Relaxed structures from a DFT study of Cr on Mo's site at the top of the slip by 1/2[11-1] on (112) in Mo (Im-3m)

They can include metastable forms and reference structures, such as a clean host or a free molecule. Learned potentials proposed many of the starting structures, and made any amorphous part.

A guest at one site (CrMo101), relaxed in r2SCAN with the slip held:
102
Lattice="0 -8.9119 0 8.1861 4.4559 0 0.6458 -2.228 22.0509" pbc="T T T"
Mo 0.909 -6.683 0.549
Mo 3.638 -6.684 0.549
Mo 0.91 -2.229 0.549
Mo 3.638 -2.228 0.549
Mo 6.367 -2.227 0.549
Mo 6.368 2.227 0.55
Mo 1.82 -4.456 1.84
Mo 4.549 -4.456 1.838
Mo 7.276 -4.456 1.837
Mo 1.819 0 1.837
Mo 4.547 0 1.838
Mo 7.276 0 1.839
Mo 2.729 -6.681 3.128
Mo 2.73 -2.231 3.129
Mo 5.457 -2.228 3.128
Mo 8.185 -2.226 3.129
Mo 5.457 2.228 3.128
Mo 8.186 2.226 3.129
Mo 0.907 -8.912 4.413
Mo 0.912 -4.455 4.423
Mo 3.643 -4.456 4.425
Mo 6.364 -4.455 4.417
Mo 3.635 0 4.415
Mo 6.367 0 4.422
Mo 1.82 -6.679 5.707
Mo 4.547 -6.686 5.706
Mo 1.82 -2.234 5.706
Mo 4.547 -2.226 5.707
Mo 7.277 -2.22 5.709
Mo 7.275 2.22 5.707
Mo 2.738 -4.456 6.998
Mo 5.484 -4.456 6.994
Mo 8.187 -4.456 6.962
Mo 2.709 0 6.977
Mo 5.436 0 6.98
Mo 8.192 -0.001 6.998
Mo 0.918 -6.694 8.262
Mo 3.63 -6.688 8.273
Mo 0.918 -2.218 8.26
Mo 3.63 -2.224 8.272
Mo 6.364 -2.209 8.273
Mo 6.369 2.21 8.272
Cr 1.764 -8.911 9.421
Mo 7.182 0.001 9.543
Mo 1.896 -4.457 9.585
Mo 4.603 -4.456 9.556
Mo 7.446 -4.457 9.553
Mo 4.395 0.001 9.554
Mo 1.553 -6.831 10.961
Mo 4.303 -6.656 11.044
Mo 4.3 -2.254 11.043
Mo 7.001 -2.254 11.032
Mo 1.551 -2.083 10.957
Mo 6.996 2.255 11.035
Mo 2.475 -8.913 12.255
Mo 2.442 -4.457 12.282
Mo 5.19 -4.454 12.34
Mo 7.891 -4.456 12.346
Mo 5.198 0 12.303
Mo 7.966 0 12.276
Mo 0.65 -6.689 13.581
Mo 3.368 -6.692 13.587
Mo 6.106 -6.695 13.607
Mo 0.651 -2.223 13.58
Mo 3.366 -2.22 13.588
Mo 6.106 -2.217 13.606
Mo 1.554 -8.911 14.869
Mo 1.56 -4.456 14.858
Mo 4.278 -4.456 14.864
Mo 7.014 -4.457 14.879
Mo 4.278 0 14.865
Mo 7.02 0.001 14.861
Mo 2.463 -6.681 16.152
Mo 5.192 -6.687 16.155
Mo 2.465 -2.23 16.152
Mo 5.193 -2.225 16.155
Mo 7.924 -2.226 16.158
Mo 7.925 2.226 16.158
Mo 0.648 -8.912 17.446
Mo 3.375 -8.913 17.447
Mo 0.646 -4.456 17.442
Mo 3.374 -4.455 17.444
Mo 6.099 -4.456 17.446
Mo 6.104 0 17.443
Mo 1.555 -6.684 18.734
Mo 4.283 -6.686 18.735
Mo 7.013 -6.684 18.736
Mo 1.556 -2.228 18.735
Mo 4.284 -2.226 18.736
Mo 7.013 -2.229 18.736
Mo 2.465 -8.912 20.026
Mo 2.464 -4.455 20.023
Mo 5.193 -4.457 20.025
Mo 7.923 -4.456 20.026
Mo 5.195 0 20.025
Mo 7.922 0 20.024
Mo 0.646 -6.684 21.313
Mo 3.374 -6.684 21.313
Mo 6.103 -6.684 21.311
Mo 0.646 -2.228 21.312
Mo 3.375 -2.228 21.312
Mo 6.103 -2.228 21.313

A guest at one site (CrMo101, net moment 1.5 μB), relaxed in r2SCAN with the slip held:
102
Lattice="0 -8.9119 0 8.1861 4.4559 0 0.6458 -2.228 22.0509" pbc="T T T"
Mo 0.91 -6.684 0.549
Mo 3.638 -6.684 0.548
Mo 0.91 -2.229 0.548
Mo 3.638 -2.228 0.548
Mo 6.366 -2.228 0.548
Mo 6.368 2.228 0.549
Mo 1.819 -4.456 1.837
Mo 4.549 -4.456 1.837
Mo 7.276 -4.456 1.837
Mo 1.82 -0.001 1.837
Mo 4.547 0 1.836
Mo 7.276 0 1.837
Mo 2.729 -6.683 3.126
Mo 2.73 -2.229 3.126
Mo 5.457 -2.228 3.127
Mo 8.186 -2.227 3.125
Mo 5.457 2.227 3.127
Mo 8.186 2.228 3.126
Mo 0.908 -8.912 4.414
Mo 0.91 -4.456 4.418
Mo 3.639 -4.456 4.417
Mo 6.369 -4.456 4.418
Mo 3.636 0 4.414
Mo 6.367 0 4.417
Mo 1.818 -6.68 5.705
Mo 4.549 -6.683 5.703
Mo 1.818 -2.232 5.705
Mo 4.549 -2.229 5.704
Mo 7.277 -2.226 5.704
Mo 7.276 2.227 5.704
Mo 2.733 -4.456 6.985
Mo 5.461 -4.456 6.982
Mo 8.194 -4.456 6.977
Mo 2.723 0 6.973
Mo 5.448 0 6.977
Mo 8.185 0 6.982
Mo 0.916 -6.682 8.265
Mo 3.627 -6.696 8.271
Mo 0.918 -2.23 8.264
Mo 3.626 -2.216 8.271
Mo 6.371 -2.224 8.265
Mo 6.372 2.224 8.265
Cr 1.824 -8.912 9.43
Mo 4.581 -4.454 9.543
Mo 7.322 -4.459 9.549
Mo 4.498 0.001 9.546
Mo 7.221 0.001 9.543
Mo 1.841 -4.457 9.557
Mo 1.547 -6.758 10.989
Mo 4.295 -6.661 11.043
Mo 1.542 -2.156 10.988
Mo 4.291 -2.249 11.043
Mo 7.015 -2.242 11.035
Mo 7.014 2.242 11.038
Mo 2.465 -8.912 12.25
Mo 2.457 -4.457 12.307
Mo 5.19 -4.455 12.326
Mo 7.906 -4.455 12.341
Mo 5.191 0 12.306
Mo 7.952 0 12.295
Mo 0.65 -6.689 13.589
Mo 3.37 -6.688 13.591
Mo 6.104 -6.692 13.607
Mo 0.65 -2.223 13.59
Mo 3.369 -2.223 13.592
Mo 6.104 -2.22 13.605
Mo 1.557 -8.912 14.869
Mo 1.558 -4.456 14.865
Mo 4.283 -4.456 14.87
Mo 7.013 -4.456 14.877
Mo 4.276 0 14.861
Mo 7.017 0 14.866
Mo 2.464 -6.682 16.155
Mo 5.193 -6.686 16.157
Mo 2.465 -2.23 16.155
Mo 5.193 -2.226 16.156
Mo 7.923 -2.227 16.159
Mo 7.924 2.227 16.16
Mo 0.647 -8.912 17.446
Mo 3.375 -8.912 17.448
Mo 0.646 -4.456 17.445
Mo 3.374 -4.455 17.446
Mo 6.101 -4.456 17.449
Mo 6.103 0 17.445
Mo 1.555 -6.684 18.736
Mo 4.283 -6.685 18.736
Mo 7.013 -6.684 18.737
Mo 1.555 -2.228 18.737
Mo 4.284 -2.227 18.737
Mo 7.013 -2.228 18.737
Mo 2.465 -8.912 20.025
Mo 2.464 -4.456 20.025
Mo 5.193 -4.456 20.024
Mo 7.923 -4.456 20.026
Mo 5.195 0 20.025
Mo 7.922 0 20.024
Mo 0.646 -6.684 21.312
Mo 3.375 -6.684 21.312
Mo 6.102 -6.684 21.311
Mo 0.647 -2.228 21.312
Mo 3.374 -2.228 21.311
Mo 6.103 -2.228 21.312

A guest at one site (CrMo101, net moment 1.5 μB), relaxed in r2SCAN with the slip held:
102
Lattice="0 -8.9119 0 8.1861 4.4559 0 0.6458 -2.228 22.0509" pbc="T T T"
Mo 3.639 -6.684 0.547
Mo 0.909 -2.228 0.548
Mo 3.639 -2.228 0.549
Mo 6.366 -2.228 0.547
Mo 6.367 2.228 0.549
Mo 0.91 -6.684 0.55
Mo 1.82 -4.457 1.837
Mo 4.546 -4.457 1.837
Mo 7.277 -4.456 1.836
Mo 1.82 0 1.837
Mo 4.546 0.001 1.837
Mo 7.277 0 1.836
Mo 2.726 -6.684 3.13
Mo 2.728 -2.228 3.124
Mo 5.462 -2.228 3.128
Mo 8.184 -2.228 3.121
Mo 5.457 2.228 3.127
Mo 8.188 2.228 3.127
Mo 0.909 -8.912 4.415
Mo 0.909 -4.456 4.414
Mo 3.64 -4.453 4.412
Mo 6.366 -4.455 4.414
Mo 3.64 -0.004 4.412
Mo 6.366 0 4.413
Mo 1.82 -6.684 5.69
Mo 4.547 -6.684 5.703
Mo 1.818 -2.228 5.702
Mo 4.541 -2.227 5.701
Mo 7.29 -2.228 5.716
Mo 7.271 2.228 5.701
Mo 2.722 -4.472 6.973
Mo 5.461 -4.456 6.971
Mo 8.19 -4.455 6.973
Mo 2.721 0.017 6.974
Mo 5.462 0 6.971
Mo 8.189 -0.001 6.971
Cr 0.922 -6.683 8.212
Mo 3.626 -6.684 8.265
Mo 0.906 -2.229 8.264
Mo 3.644 -2.228 8.256
Mo 6.363 -2.228 8.253
Mo 6.369 2.228 8.263
Mo 1.824 -8.921 9.536
Mo 4.531 -4.455 9.536
Mo 1.817 -4.448 9.532
Mo 7.292 -4.408 9.514
Mo 4.532 -0.001 9.535
Mo 7.29 -0.047 9.517
Mo 1.557 -6.681 10.974
Mo 4.28 -6.685 11.035
Mo 1.557 -2.23 11.047
Mo 4.286 -2.227 11.037
Mo 6.998 -2.23 11.049
Mo 7.027 2.228 11.011
Mo 2.462 -8.908 12.308
Mo 2.463 -4.461 12.307
Mo 5.194 -4.461 12.319
Mo 7.923 -4.454 12.308
Mo 5.196 0.005 12.319
Mo 7.923 -0.002 12.309
Mo 0.647 -6.684 13.594
Mo 3.368 -6.684 13.592
Mo 6.108 -6.683 13.595
Mo 0.647 -2.228 13.601
Mo 3.375 -2.228 13.604
Mo 6.102 -2.227 13.607
Mo 1.554 -8.91 14.871
Mo 1.554 -4.457 14.871
Mo 4.284 -4.458 14.873
Mo 7.015 -4.456 14.873
Mo 4.284 0.002 14.872
Mo 7.014 -0.001 14.875
Mo 2.465 -6.684 16.159
Mo 5.193 -6.684 16.158
Mo 2.465 -2.228 16.159
Mo 5.193 -2.229 16.161
Mo 7.924 -2.228 16.159
Mo 7.922 2.228 16.159
Mo 0.646 -8.912 17.449
Mo 3.374 -8.912 17.45
Mo 0.646 -4.456 17.45
Mo 3.374 -4.457 17.449
Mo 6.103 -4.456 17.449
Mo 6.103 0 17.449
Mo 1.555 -6.684 18.738
Mo 4.284 -6.684 18.738
Mo 7.012 -6.684 18.739
Mo 1.555 -2.228 18.737
Mo 4.285 -2.228 18.738
Mo 7.013 -2.228 18.739
Mo 2.465 -8.912 20.025
Mo 2.465 -4.456 20.026
Mo 5.193 -4.456 20.026
Mo 7.923 -4.456 20.026
Mo 5.193 0 20.027
Mo 7.922 0 20.026
Mo 0.646 -6.684 21.313
Mo 3.374 -6.684 21.312
Mo 6.105 -6.683 21.312
Mo 0.646 -2.228 21.313
Mo 3.374 -2.228 21.312
Mo 6.103 -2.228 21.312

A guest at one site (CrMo101), relaxed in r2SCAN with the slip held:
102
Lattice="0 -8.9119 0 8.1861 4.4559 0 0.6458 -2.228 22.0509" pbc="T T T"
Mo 0.91 -6.684 0.552
Mo 3.638 -6.684 0.551
Mo 0.91 -2.228 0.551
Mo 3.638 -2.228 0.551
Mo 6.367 -2.228 0.552
Mo 6.367 2.228 0.552
Mo 1.819 -4.456 1.839
Mo 4.548 -4.456 1.839
Mo 7.278 -4.456 1.842
Mo 1.82 0 1.841
Mo 4.547 0 1.839
Mo 7.275 0 1.839
Mo 2.729 -6.686 3.129
Mo 2.729 -2.226 3.129
Mo 5.455 -2.226 3.128
Mo 8.188 -2.228 3.129
Mo 5.455 2.226 3.128
Mo 8.188 2.228 3.129
Mo 0.919 -8.912 4.425
Mo 0.912 -4.456 4.414
Mo 3.637 -4.456 4.416
Mo 6.366 -4.456 4.419
Mo 3.63 0 4.437
Mo 6.366 0 4.416
Mo 1.827 -6.704 5.709
Mo 4.539 -6.696 5.703
Mo 1.827 -2.207 5.709
Mo 4.539 -2.216 5.704
Mo 7.277 -2.228 5.7
Mo 7.277 2.228 5.7
Cr 2.725 0 6.946
Mo 2.731 -4.456 6.968
Mo 5.455 -4.456 6.971
Mo 8.21 -4.456 6.965
Mo 5.433 0 6.964
Mo 8.19 0 6.968
Mo 0.922 -6.696 8.24
Mo 3.627 -6.71 8.236
Mo 0.922 -2.215 8.24
Mo 3.628 -2.203 8.236
Mo 6.365 -2.226 8.251
Mo 6.365 2.227 8.252
Mo 1.834 -8.911 9.491
Mo 1.832 -4.456 9.529
Mo 4.554 -4.456 9.531
Mo 7.284 -4.456 9.531
Mo 4.511 -0.001 9.507
Mo 7.272 0.001 9.524
Mo 1.552 -6.696 11.022
Mo 4.29 -6.684 11.024
Mo 1.551 -2.216 11.022
Mo 4.289 -2.228 11.024
Mo 7.011 -2.232 11.032
Mo 7.011 2.233 11.033
Mo 2.463 -8.912 12.3
Mo 2.466 -4.456 12.307
Mo 5.193 -4.456 12.315
Mo 7.922 -4.456 12.319
Mo 5.193 0 12.308
Mo 7.925 0 12.308
Mo 0.647 -6.684 13.6
Mo 3.373 -6.685 13.597
Mo 6.103 -6.685 13.601
Mo 0.647 -2.228 13.599
Mo 3.374 -2.227 13.597
Mo 6.103 -2.227 13.602
Mo 1.556 -8.912 14.873
Mo 1.556 -4.456 14.872
Mo 4.284 -4.456 14.873
Mo 7.013 -4.456 14.874
Mo 4.282 0 14.872
Mo 7.013 0 14.872
Mo 2.465 -6.683 16.16
Mo 5.193 -6.684 16.16
Mo 2.465 -2.229 16.16
Mo 5.193 -2.227 16.16
Mo 7.922 -2.228 16.161
Mo 7.922 2.228 16.161
Mo 0.646 -4.456 17.45
Mo 0.646 -8.912 17.45
Mo 3.375 -8.912 17.45
Mo 3.375 -4.456 17.45
Mo 6.102 -4.456 17.45
Mo 6.103 0 17.45
Mo 1.555 -6.684 18.74
Mo 4.284 -6.684 18.74
Mo 7.013 -6.684 18.74
Mo 1.555 -2.228 18.74
Mo 4.284 -2.228 18.74
Mo 7.013 -2.228 18.74
Mo 2.465 -8.912 20.029
Mo 2.465 -4.456 20.028
Mo 5.194 -4.456 20.028
Mo 7.922 -4.456 20.029
Mo 5.194 0 20.029
Mo 7.922 0 20.028
Mo 0.646 -6.684 21.316
Mo 3.375 -6.684 21.316
Mo 6.103 -6.684 21.316
Mo 0.646 -2.228 21.316
Mo 3.374 -2.228 21.316
Mo 6.103 -2.228 21.316

A guest at one site (CrMo101), relaxed in r2SCAN with the slip held:
102
Lattice="0 -8.9119 0 8.1861 4.4559 0 0.6458 -2.228 22.0509" pbc="T T T"
Cr 0.91 -6.684 0.544
Mo 3.613 -6.684 0.544
Mo 0.909 -2.228 0.545
Mo 3.636 -2.228 0.547
Mo 6.392 -2.228 0.545
Mo 6.369 2.228 0.543
Mo 1.811 -4.476 1.816
Mo 4.546 -4.456 1.826
Mo 7.287 -4.442 1.82
Mo 1.811 0.02 1.817
Mo 4.546 0 1.826
Mo 7.287 -0.013 1.82
Mo 2.716 -6.684 3.098
Mo 2.727 -2.228 3.113
Mo 5.459 -2.228 3.111
Mo 8.193 -2.228 3.09
Mo 5.46 2.228 3.108
Mo 8.188 2.228 3.111
Mo 0.909 -8.91 4.397
Mo 0.909 -4.458 4.397
Mo 3.636 -4.456 4.397
Mo 6.369 -4.454 4.398
Mo 3.637 0 4.397
Mo 6.369 -0.002 4.398
Mo 1.818 -6.684 5.684
Mo 4.546 -6.684 5.682
Mo 1.82 -2.228 5.686
Mo 4.549 -2.228 5.686
Mo 7.277 -2.228 5.685
Mo 7.277 2.228 5.686
Mo 2.729 -4.456 6.957
Mo 5.457 -4.456 6.957
Mo 8.186 -4.456 6.958
Mo 2.729 0 6.958
Mo 5.457 0 6.957
Mo 8.186 0 6.958
Mo 0.91 -6.684 8.247
Mo 3.638 -6.684 8.247
Mo 0.91 -2.228 8.247
Mo 3.638 -2.228 8.247
Mo 6.367 -2.228 8.246
Mo 6.367 2.228 8.246
Mo 1.819 -8.911 9.53
Mo 1.819 -4.456 9.531
Mo 4.548 -4.456 9.53
Mo 7.276 -4.456 9.53
Mo 4.549 0 9.531
Mo 7.276 0.001 9.53
Mo 1.555 -6.684 11.036
Mo 4.284 -6.683 11.036
Mo 1.556 -2.228 11.036
Mo 4.284 -2.229 11.035
Mo 7.013 -2.228 11.035
Mo 7.013 2.227 11.036
Mo 2.465 -8.912 12.319
Mo 2.465 -4.456 12.319
Mo 5.194 -4.456 12.319
Mo 7.922 -4.456 12.319
Mo 5.193 0 12.319
Mo 7.923 0 12.319
Mo 0.645 -6.684 13.609
Mo 3.375 -6.684 13.609
Mo 6.103 -6.684 13.609
Mo 0.646 -2.228 13.609
Mo 3.375 -2.228 13.609
Mo 6.103 -2.228 13.609
Mo 1.555 -8.912 14.882
Mo 1.555 -4.456 14.882
Mo 4.284 -4.456 14.882
Mo 7.013 -4.456 14.882
Mo 4.284 0 14.882
Mo 7.012 0 14.882
Mo 2.465 -6.684 16.17
Mo 5.194 -6.684 16.17
Mo 2.465 -2.228 16.17
Mo 5.194 -2.228 16.17
Mo 7.922 -2.228 16.17
Mo 7.922 2.228 16.17
Mo 0.647 -8.912 17.461
Mo 3.374 -8.912 17.459
Mo 0.645 -4.456 17.459
Mo 3.374 -4.456 17.458
Mo 6.105 -4.456 17.463
Mo 6.102 0 17.458
Mo 1.555 -6.686 18.749
Mo 4.282 -6.686 18.748
Mo 7.014 -6.684 18.749
Mo 1.555 -2.226 18.749
Mo 4.282 -2.226 18.748
Mo 7.014 -2.228 18.749
Mo 2.463 -4.456 20.034
Mo 5.192 -4.456 20.037
Mo 7.934 -4.456 20.047
Mo 5.191 0 20.034
Mo 7.924 0 20.032
Mo 2.458 -8.912 20.055
Mo 0.654 -6.704 21.326
Mo 3.364 -6.697 21.322
Mo 6.105 -6.684 21.316
Mo 0.654 -2.208 21.326
Mo 3.364 -2.215 21.322
Mo 6.105 -2.228 21.316

A guest at one site (CrMo101), relaxed in r2SCAN with the slip held:
102
Lattice="0 -8.9119 0 8.1861 4.4559 0 0.6458 -2.228 22.0509" pbc="T T T"
Mo 0.901 -6.663 0.53
Mo 3.636 -6.684 0.539
Mo 0.901 -2.249 0.53
Mo 3.637 -2.228 0.539
Mo 6.377 -2.215 0.534
Mo 6.378 2.215 0.534
Mo 1.808 -4.456 1.81
Mo 4.55 -4.456 1.82
Mo 7.279 -4.456 1.823
Mo 1.818 0 1.825
Mo 4.55 0 1.823
Mo 7.284 0 1.801
Mo 2.727 -6.684 3.109
Mo 2.727 -2.228 3.109
Mo 5.459 -2.226 3.11
Mo 8.186 -2.226 3.109
Mo 5.459 2.226 3.11
Mo 8.186 2.226 3.109
Mo 0.91 -8.912 4.399
Mo 0.908 -4.456 4.397
Mo 3.637 -4.456 4.396
Mo 6.368 -4.456 4.399
Mo 3.639 0 4.4
Mo 6.368 0 4.399
Mo 1.819 -6.684 5.687
Mo 4.548 -6.684 5.686
Mo 1.819 -2.228 5.687
Mo 4.548 -2.228 5.686
Mo 7.276 -2.228 5.687
Mo 7.277 2.228 5.687
Mo 2.728 -4.456 6.959
Mo 5.457 -4.456 6.959
Mo 8.186 -4.456 6.959
Mo 2.729 0 6.959
Mo 5.458 0 6.959
Mo 8.186 0 6.959
Mo 0.91 -6.684 8.249
Mo 3.638 -6.684 8.25
Mo 0.91 -2.228 8.249
Mo 3.638 -2.228 8.249
Mo 6.367 -2.228 8.25
Mo 6.367 2.228 8.249
Mo 1.82 -8.911 9.533
Mo 1.819 -4.456 9.533
Mo 4.547 -4.456 9.533
Mo 7.277 -4.456 9.533
Mo 4.548 0 9.532
Mo 7.276 0 9.532
Mo 1.555 -6.684 11.038
Mo 4.284 -6.684 11.038
Mo 1.555 -2.227 11.037
Mo 4.285 -2.228 11.038
Mo 7.013 -2.228 11.037
Mo 7.012 2.227 11.038
Mo 2.465 -8.912 12.321
Mo 2.465 -4.456 12.321
Mo 5.194 -4.456 12.321
Mo 7.922 -4.456 12.321
Mo 5.193 0 12.321
Mo 7.922 0 12.321
Mo 0.646 -6.684 13.611
Mo 3.374 -6.684 13.611
Mo 6.103 -6.684 13.611
Mo 0.646 -2.228 13.611
Mo 3.375 -2.228 13.611
Mo 6.104 -2.228 13.611
Mo 1.555 -8.912 14.883
Mo 1.555 -4.456 14.883
Mo 4.284 -4.456 14.884
Mo 7.013 -4.456 14.884
Mo 4.284 0 14.884
Mo 7.013 0 14.884
Mo 2.464 -6.684 16.171
Mo 5.193 -6.684 16.171
Mo 2.464 -2.228 16.171
Mo 5.195 -2.228 16.175
Mo 7.924 -2.228 16.173
Mo 7.922 2.228 16.171
Mo 0.646 -8.91 17.462
Mo 3.372 -8.91 17.46
Mo 0.646 -4.458 17.462
Mo 3.372 -4.458 17.46
Mo 6.105 -4.456 17.461
Mo 6.105 0 17.461
Mo 4.282 -6.684 18.747
Mo 7.014 -6.684 18.745
Mo 1.553 -2.228 18.747
Mo 1.548 -6.684 18.769
Mo 4.282 -2.228 18.75
Mo 7.024 -2.228 18.76
Mo 2.454 -8.899 20.036
Mo 2.455 -4.469 20.037
Mo 5.195 -4.456 20.031
Mo 7.931 -4.435 20.041
Mo 5.195 0 20.031
Mo 7.931 -0.021 20.041
Cr 0.646 -6.684 21.311
Mo 3.349 -6.684 21.31
Mo 6.106 -6.684 21.308
Mo 0.646 -2.228 21.311
Mo 3.372 -2.228 21.313
Mo 6.129 -2.228 21.311
